First-principles data

## alpha-quartz SiO₂, (Ga_Si–C_Si) defect complex, charge -1, C1 symmetry, local vibrational mode: the 3rd highest of 5, in a phonon gap
HSE06 at r2SCAN's lattice results
remark: its lab check passed, but had no case like this
harmonic frequency: 978 cm-1

## pristine Ru(0001), band of the symmetric C-H stretch of CH2 bonded to C and S (one mode per cell) at the reacting site after the step EtSH → SEt* + H* (EtSH dissociates at a bond to H), cell area 1.0 nm²
rev-vdW-DF2 results
remark: such values missed their lab check in r2SCAN+rVV10; the product may have lower forms
harmonic vibrational frequency: 2957 cm-1

## AlN(101̄0) slab with a single H adsorbed on every top-layer N and a single NH₂ on every top-layer Al, band of the rock of CH3 bonded to N (mixed with the rock of CH3 bonded to C; skeletal bend at N bonded to two C and Hf; the 3rd highest in wavenumber of 3 such; one mode per cell) at the reacting site after the step N-H* + Hf(NEtMe)4 → N-Hf(NEtMe)3* + HNEtMe, cell area 0.9 nm²
rev-vdW-DF2 results
remark: the product may have lower forms
harmonic vibrational frequency: 545 cm-1

## Si(100)-(2×1), with one H on each dimer atom, gain peak (mostly the antisymmetric C-H stretch of CH2 bonded to C and Si) in the infrared difference spectrum (after less before, reacting groups only, field normal to the surface, 20 cm-1 line width) of the step Si-H* + Si(nPr)Cl3 → Si-Si(nPr)Cl2* + HCl, 1.2 nm² cell
r2SCAN+rVV10 results
remark: the product may have lower forms
harmonic vibrational frequency: 3046 cm-1

## β-Si₃N₄, B_Si, charge -1, Cs symmetry, local vibrational mode: the highest of 3, mostly of atoms other than the defect's B, in a phonon gap
PBEsol at r2SCAN's lattice results
remark: its lab check passed, but had no case like this
harmonic frequency: 820 cm-1

## monoclinic HfO₂, (Sr_Hf–C_O) defect complex, charge -1, at a 3-fold site of O, C1 symmetry, local vibrational mode: the only one, mainly a stretch of O-C
HSE06 at r2SCAN's lattice results
remark: its lab check passed, but had no case like this
harmonic frequency: 913 cm-1

## alpha-Al2O3 (R-3c), Cl on O's site next to interstitial O, charge +1, C1 symmetry, local vibrational mode: the only one, mainly a stretch of O-O
RPBE at r2SCAN's lattice results
remark: its lab check passed, but had no case like this; the structure may be metastable in r2SCAN
harmonic frequency: 1102 cm-1

## 4H-SiC (P6₃mc), (Cᵢ–Mg_Si) defect complex, 4H polytype, charge -2, Cs symmetry, local vibrational mode: the 2nd highest of 3, mainly a stretch of Si-C
HSE06 at r2SCAN's lattice results
remark: may lie within the host's longitudinal optical band
harmonic frequency: 980 cm-1